## the sublimation Ga2(NHtBu)2H4(s) → Ga2(NHtBu)2H4(g), molecular crystal, space group Pccn, 4 formula units per primitive cell
r²SCAN+rVV10//rev-vdW-DF2 results
remark: the same calculation in rev-vdW-DF2 missed its lab check on differences between like compounds
sublimation energy at 0 K without ZPE: 94.6 kJ/mol
ΔH_sub(298 K) estimated as ΔE_static − 2RT: 89.6 kJ/mol

## disordered RuO2/Ru(0001) with 3.8 OH nm⁻², a stand-in for ruthenium's native oxide, reaction O-H* + Hf(NMe2)4 → O-Hf(NMe2)3* + HNMe2 (Hf(NMe2)4 = tetrakis(dimethylamido)hafnium) at a full inhibitor layer of (dimethylamino)trimethylsilane (bound by SiMe3(NMe2) + H* → SiC3H9* + C2H7N; 2.5 per nm²), less one molecule per cell,, 1.57 nm² cell
r²SCAN+rVV10 results
remark: one patch of a glass that a learned potential made
qB(reacting O, TS) from Bader charge analysis: -1.15 e
qB(reacting H, TS) from Bader charge analysis: 0.54 e
qB(reacting Hf, TS) from Bader charge analysis: 2.55 e
qB(reacting N, TS) from Bader charge analysis: -1.19 e

## amorphous InGaZnO4 (cooled at 270 K/ps), Zn atom (bonded to 4 O at 1.93 to 2.09 Å), defect-free, quenched sample 8
r²SCAN with semicore states results
remark: such values missed their lab check; a learned potential made the glass
⁶⁷Zn C_Q: 27.8 MHz

## the reaction CCCC* → CCC* + C* on Si-terminated NbSi2(10-12)
rev-vdW-DF2 results
remark: this method missed its lab check; the surface itself rearranges
forward activation barrier from the adsorbed reactant: 1.54 eV

## gaseous EtSH⁺, doublet, cation of: ethanethiol
ωB97X-D3(BJ) results
minimum bond length d_min(C–H): 1.091 Å
longest C-H bond: 1.101 Å
C–C interatomic distance: 1.521 Å
C–S bond length: 1.780 Å
S–H bond length: 1.353 Å

## gas-phase reaction SnCl3(OH) → SnCl3 + OH
CCSD(T)//PBE0-D3(BJ) results
remark: not checked against measurements
ΔH_diss(298 K) of the bond: 359.9 kJ/mol

## beta-gallium oxide, S_O, in its lowest form at each charge
HSE06 hybrid DFT results
remark: not checked against measurements
formation energy relative to the unstrained crystal at -1.5% hydrostatic volume strain, defect charge 0: 191 meV
formation energy relative to the unstrained crystal at +1.5% hydrostatic volume strain, defect charge 0: -185 meV
formation enthalpy change of the defect in charge state 0 with -2% equibiaxial strain in the (001) plane: 237 meV
formation enthalpy change of the defect in charge state 0 with +2% equibiaxial strain in the (001) plane: -221 meV
formation energy relative to the unstrained crystal at -1% strain under [100] uniaxial stress, defect charge 0: 5 meV
formation energy relative to the unstrained crystal at +1% strain under [100] uniaxial stress, defect charge 0: -5 meV

## the reaction Pt(MeCp)(CH3)3* → Pt(CH3)3* + (MeCp)* on Si-terminated PtSi(011) (axes b < a < c)
r²SCAN+rVV10//rev-vdW-DF2 results
remark: the same calculation in rev-vdW-DF2 missed its lab check; further bonds break past the saddle
forward activation barrier from the adsorbed reactant: 0.76 eV
saddle-point energy with respect to the gaseous reactant: -0.49 eV

## CFC(O)O/Cu(111)
RPBE//rev-vdW-DF2 results
remark: the same calculation in rev-vdW-DF2 missed its lab check
formation energy (gas-phase reference states: H2O, CH4, HF, H2): 6.46 eV

## a-InGaZnO (In:Ga:Zn = 2:2:1), O atom (bonded to 1 In, 2 Ga and 1 Zn; to 1 In and 2 Ga without the defect; 2.98 Å from the defect) at interstitial H (charge -1; as H on metal; nearest metals Zn at 1.8 Å, In at 1.8 Å, Ga at 2.5 Å, Ga at 3.1 Å and In at 3.2 Å)
LAK on r²SCAN geometries results
remark: such values missed their lab check; a learned potential made the glass; usually not the lowest form at this charge; the sign means little, as η is near 1
¹⁷O quadrupolar coupling constant C_Q: -2.72 MHz

## hydroxylated ZrO2(-111) in the monoclinic phase, with 4.5 bridging OH/nm², reaction O-H* + Ru(PhEt)(Et-chd) → O-Ru(Et-chd)(PhEt·H)* (Ru(PhEt)(Et-chd) = (1-ethyl-1,4-cyclohexadiene)(ethylbenzene)ruthenium), 1.33 nm² cell, gas at 10 Pa
transition-state theory on r²SCAN+rVV10 results
remark: this method missed its lab check on sticking probabilities; a higher saddle may lie on the way; a lower path may exist; the product can fall back, so it assumes a further step that takes 1 s; with estimated vibrations
log10(r_net / s⁻¹) per site at 150 °C, competing reactions neglected: -17.0
log10(r_net / s⁻¹) per site at 250 °C, competing reactions neglected: -16.7
log10(r_net / s⁻¹) per site at 350 °C, competing reactions neglected: -16.5
log10(r_net / s⁻¹) per site at 450 °C, competing reactions neglected: -16.3

## Ir(111)-(2×2)-O (θ = 1/4, fcc sites), C atom (bonded to 3 H and Si; one of 3 alike) of intact adsorbed SiMe3(OMe), coverage 0.98 per nm²
r²SCAN ΔSCF on r²SCAN+rVV10 geometries results
remark: not checked against measurements; a bond of the surface opens
initial-state part of the C 1s shift (relative to C bonded to 3 H and Si in gaseous SiMe3(OMe), after adding the adsorbate-free surface's work function): 1.40 eV

## one Ta atom on free-standing monolayer 1H-WS2 with one S vacancy in the upper face, where it lands from above, in a periodic sheet of 80 atoms
r²SCAN+rVV10 results
top filled electronic level, measured from the vacuum level on the side where the atom sits: -4.50 eV
LUMO energy referenced to vacuum at the atom-bearing face: -3.77 eV

## symmetric Σ11 (332)/[1-10] tilt boundary in FCC Rh
r2SCAN meta-GGA results
remark: not checked against measurements
work of separation: 3.72 J m⁻²

## migration of Cr atoms along the symmetric Σ7 [-111] tilt grain boundary on the (321) plane in fcc Au
r2SCAN meta-GGA results
remark: this method missed its lab check; may depend on the cell's width
activation energy for diffusion along [1-45] (including any defect formation energy): 0.93 eV
activation energy in the easiest direction minus the bulk value: -0.40 eV
activation energy of the triple product sδD_gb minus that of bulk diffusion (easiest direction): -0.40 eV

## sphalerite-type AlN with In occupying 8.33% of the cation sublattice, stress-free, one quasi-random Al44In4N48 cell
HSE06 on r²SCAN+rVV10 geometries results
remark: not checked against measurements
VBM relative to wurtzite, aligned at the anions: -0.03 eV
conduction band minimum relative to that of the wurtzite phase, anion-aligned: -0.45 eV

## clean Ru(0001) surface, reaction MoCl5 → MoCl4* + Cl* at a full inhibitor layer of butanal (bound by butanal → C4H7O* + ½ H2; 3.8 per nm²), less one molecule per cell,, 1.57 nm² cell
r²SCAN+rVV10 results
remark: not checked against measurements; the inhibitors move aside, over an unknown barrier
adsorbed-product state energy with respect to the isolated reactants: -4.31 eV

## gas-phase DEA reaction MoO2HCl + e⁻ → MoO2Cl⁻ + H
CCSD(T)//ωB97X-D3(BJ) results
remark: not checked against measurements; some of this molecule's thresholds have a large triples correction; a ground state's spin is unsure
thermochemical reaction threshold ΔE(0 K): 0.57 eV

## a-InGaZnO (In:Ga:Zn = 2:1:2), Zn atom (neighbours O at 1.93, 2.01 and 2.03 Å; H at 1.67 Å; nearest metal Zn at 2.74 Å; 1.67 Å from the defect) at an O vacancy holding one H (charge +1; as H on metal; the missing O was bonded to 1 In, 1 Ga and 2 Zn; nearest metals Zn at 2.0 Å, Zn at 2.0 Å, Ga at 2.2 Å, In at 2.9 Å and Zn at 3.1 Å)
HSE06 on r²SCAN geometries results
remark: such values missed their lab check; a learned potential made the glass; includes a lasting rearrangement of the glass
⁶⁷Zn C_Q: 23.5 MHz
electric-field-gradient (EFG) asymmetry η: 0.33

## gas-phase dissociative electron attachment e⁻ + Ga(OMe)3 → Ga(OMe)2⁻ + OCH3
ωB97M-V//ωB97X-D3(BJ) results
remark: not checked against measurements
thermochemical reaction threshold ΔE(0 K): 1.38 eV

## gaseous HfHCl2⁺, singlet, cation of: dichlorohydridohafnium
ωB97X-D3(BJ) results
Hirshfeld charge q(Hf): 1.12 e
Hirshfeld charge q(H): -0.10 e
Hirshfeld atomic charge of each Cl: -0.01 e

## hafnon (hafnium silicate), Ge_Hf, in its lowest form at each charge
r2SCAN meta-GGA results
remark: not checked against measurements
(0/2−) thermodynamic transition level above the valence band edge: 3.19 eV
rate of change with pressure of ET − EV for the (0/-2) level: 61 meV/GPa
pressure derivative of the (0/-2) level depth below the conduction-band minimum: -36 meV/GPa

## MgO in the rock-salt structure with Ba occupying 4 of the 16 Mg sites in the cell, one quasi-random cell, stress-free, space group P1, pseudocubic axes a ≤ b ≤ c
r²SCAN+rVV10 results
remark: not checked against measurements; the rock-salt cell is probably only metastable; the rock-salt cell is partly reconstructed; includes local shifts around the defects
mean polar off-centring of magnesium along the a axis: 0.011 Å
average polar shift of Mg in the b direction: 0.179 Å
average polar displacement of Mg along c: 0.141 Å
polarization estimated from nominal ionic charges: 27.8 μC/cm2

## gas-phase dissociative electron attachment e⁻ + ZrCp2Cl → ZrCpCl + Cp⁻
ωB97M-V//ωB97X-D3(BJ) results
remark: not checked against measurements
thermochemical reaction threshold ΔE(0 K): 2.78 eV

## LaI2 (lanthanum diiodide) (space group I4/mmm), r2SCAN structure
r2SCAN meta-GGA results
remark: without dispersion, so weakly bound layers or chains may lie too far apart
average Fermi velocity: 4.76 ×10⁵ m/s

## hydroxylated α-Al2O3(0001) surface with 15.3 bridging OH groups per nm², Zr atom (bonded to 4 I, and to 3 O of the surface) of intact adsorbed ZrI4, coverage 0.73 per nm²
PBEsol ΔSCF on r²SCAN+rVV10 geometries results
remark: not checked against measurements; less sure for a transition metal in a compound
ΔEB(Zr 3d5/2) relative to Zr bound to 4 I in ZrI4(g): -1.98 eV

## reaction CoCp(CO)2* + H* → Co(CO)2* + CpH* on Co/Si-terminated CoSi2(110)
optB88-vdW//rev-vdW-DF2 results
remark: the same calculation in rev-vdW-DF2 missed its lab check; the saddle is only one stage's, and another may be higher; DFT didn't follow the whole path
activation energy relative to the separately adsorbed reactants: 0.76 eV

## an isolated pair of neutral Fe and Au atoms, lowest electronic state found, relative to the separate atoms
scalar-relativistic Hartree-Fock results
remark: not checked against measurements
interaction energy at a separation of 1.4 Å: 31.69 eV
interaction energy at a separation of 1.5 Å: 20.59 eV
interaction energy at a separation of 1.6 Å: 13.22 eV
interaction energy at a separation of 1.8 Å: 5.013 eV
interaction energy at a separation of 2 Å: 1.333 eV
interaction energy at a separation of 2.2 Å: -0.258 eV

## zinc blende AlN with In on 25% of the cation sites, stress-free, one quasi-random Al36In12N48 cell
r²SCAN+rVV10 results
remark: not checked against measurements
energy relative to the wurtzite phase: -63.7 meV per formula unit

## reaction C2H2* → 2 CH* on Si-terminated C54-TiSi2(111)
r²SCAN+rVV10//rev-vdW-DF2 results
remark: not checked against measurements
reaction energy with each species adsorbed separately: 0.16 eV

## ZrSi2 (zirconium disilicide) (space group Cmcm), (130)-oriented surface, outer planes as cut: Zr/Si/Si/Zr at depths of 0.0/0.1/1.0/1.1 Å, axes: 3.7 × 14.8 × 3.7 Å
rev-vdW-DF2 results
remark: not checked against measurements
surface formation energy (at mid-range chemical potentials): 2.0 J m⁻²
surface formation energy (Si-poor limit): 2.0 J m⁻²
surface formation energy (Si-rich limit): 2.0 J m⁻²

## amorphous Ga-Zn oxide (Ga:Zn = 1:2), Ga atom (bonded to 4 O; 3.64 Å from the defect) at interstitial H (charge +1; as a hydroxyl; nearest metals Zn at 2.5 Å, Zn at 2.5 Å, Zn at 2.5 Å, Zn at 2.9 Å and Ga at 2.9 Å)
r2SCAN meta-GGA results
remark: such values missed their lab check; a learned potential made the glass
⁷¹Ga quadrupolar coupling constant C_Q: 16.6 MHz
electric-field-gradient (EFG) asymmetry η: 0.62